Calculated properties

cubic MgUF6 (space group No. 225); r²SCAN+U; per-atom electron population of the occupied U(6d) states 1.1; occupied U 6d band center relative to the valence band maximum -5.61 eV; per-atom electron population of the occupied U(5f) states 2.6; occupied U 5f band center relative to the valence band maximum -1.25 eV; per-atom electron population of the occupied F(2p) states 5.6; occupied F 2p band center relative to the valence band maximum -4.96 eV
triclinic C4H5ON2I (space group No. 2); r²SCAN+rVV10; per-atom electron population of the occupied C(2p) states 2.6; occupied C 2p band center relative to the valence band maximum -5.30 eV; per-atom electron population of the occupied H(1s) states 0.6; occupied H 1s band center relative to the valence band maximum -6.09 eV; per-atom electron population of the occupied O(2p) states 4.0; occupied O 2p band center relative to the valence band maximum -5.65 eV